WTiO4 (#65), -1.2% uniaxial deformation along [001]
functional: GGA-PBE
density of states within about 0.2 eV of the Fermi level: 0.615 states/eV per atom
energy relative to the unstrained cell: 1.507 meV/atom
uniaxial stress, positive in tension: -3.523 GPa

ZrTa2N3 (#164)
functional: GGA-PBE
density of states within about 0.2 eV of the Fermi level: 0.381 states/eV per atom

C1b MnPtSb
functional: r2SCAN meta-GGA
density of states within about 0.2 eV of the Fermi level: 0.303 states/eV per atom
mean Fermi velocity: 8.127 10⁵ m/s
spin polarisation near the Fermi level: 41.95 %
largest spin moment on one atom: 4.121 μB
observed: ordered moment 4.02 μB (half-Heusler, for Mn, spin moment only, XMCD sum rules)

TaNbN2 (#164), +2.4% (0001) biaxial strain
functional: r²SCAN+rVV10
density of states within about 0.2 eV of the Fermi level: 0.207 states/eV per atom

MgCd2 (#12), +1% (001) biaxial strain
functional: r2SCAN meta-GGA
density of states within about 0.2 eV of the Fermi level: 0.268 states/eV per atom

cadmium germanium nitride (#156)
functional: GGA-PBEsol
density of states within about 0.2 eV of the Fermi level: 0.117 states/eV per atom

PtNiGe (#194)
functional: GGA-PBEsol
density of states within about 0.2 eV of the Fermi level: 0.631 states/eV per atom

MnCoNi6 (C2/m), +0.5% biaxial strain in the (001) plane
functional: GGA-PBE
density of states within about 0.2 eV of the Fermi level: 1.309 states/eV per atom
spin polarisation near the Fermi level: -64.68 %
largest spin moment on one atom: 3.283 μB
energy relative to the unstrained cell: 0.500 meV/atom
mean in-plane stress, positive in tension: 1.433 GPa

CaPbRu2O6 (I-42m), on the lattice of SrPbRu2O6
functional: GGA-PBE
density of states within about 0.2 eV of the Fermi level: 0.560 states/eV per atom
spin polarisation near the Fermi level: -41.92 %
largest spin moment on one atom: 1.242 μB

Nb2CSi (#166)
functional: GGA-PBE
density of states within about 0.2 eV of the Fermi level: 0.673 states/eV per atom
mean Fermi velocity: 4.846 10⁵ m/s

MnMo (#221)
functional: GGA-PBE
density of states within about 0.2 eV of the Fermi level: 1.511 states/eV per atom
mean Fermi velocity: 3.327 10⁵ m/s

L1₀-ordered AuAg
functional: WC
remark: doubtful: the k-mesh, or the interpolation on it, may be too coarse
density of states within about 0.2 eV of the Fermi level: 0.232 states/eV per atom

HfNi2Si2 (#139)
functional: RPBE
density of states within about 0.2 eV of the Fermi level: 0.521 states/eV per atom

TaNbS5 (#38)
functional: GGA-PBEsol
density of states within about 0.2 eV of the Fermi level: 0.558 states/eV per atom

Mo2Ir (#225)
functional: GGA-PBEsol
density of states within about 0.2 eV of the Fermi level: 1.034 states/eV per atom
mean Fermi velocity: 3.637 10⁵ m/s

Au2PbP2 (#63)
functional: GGA-PBE
density of states within about 0.2 eV of the Fermi level: 0.323 states/eV per atom

copper (#225)
functional: GGA-PBEsol
density of states within about 0.2 eV of the Fermi level: 0.296 states/eV per atom
mean Fermi velocity: 10.99 10⁵ m/s
shear modulus (Hill average): 58.86 GPa
Young's modulus (Hill average): 157.9 GPa
elastic constant C11: 205.7 GPa
elastic constant C12: 145.7 GPa
observed: shear modulus 46.4 GPa (fcc), Young's modulus 120 GPa (293 K, soft), C11 176.2 GPa (0 K, adiabatic), C12 121.4 GPa (A1, single crystal, 298 K, adiabatic)

A15 Ta3Au
functional: GGA-PBEsol
density of states within about 0.2 eV of the Fermi level: 1.392 states/eV per atom

Mn3RuSn4 (R3), at 4 GPa
functional: optB86b-vdW
density of states within about 0.2 eV of the Fermi level: 0.521 states/eV per atom
spin polarisation near the Fermi level: -41.35 %
largest spin moment on one atom: 2.617 μB

BiPb2NbO6 (#123)
functional: r2SCAN meta-GGA
density of states within about 0.2 eV of the Fermi level: 0.186 states/eV per atom

TaWAl6 (#187)
functional: GGA-PBEsol
density of states within about 0.2 eV of the Fermi level: 0.623 states/eV per atom

PrZn5 (#191)
functional: GGA-PBE
remark: doubtful
density of states within about 0.2 eV of the Fermi level: 1.186 states/eV per atom

gallium monoselenide (#194), +3% (11-20) biaxial strain, out-of-plane dimension fixed
functional: WC+SOC
density of states within about 0.2 eV of the Fermi level: 0.323 states/eV per atom

RuNbO4 (Cmmm), +2.4% biaxial strain in the (100) plane, other dimensions held
functional: LAK
density of states within about 0.2 eV of the Fermi level: 0.318 states/eV per atom
spin polarisation near the Fermi level: -71.50 %
largest spin moment on one atom: 0.823 μB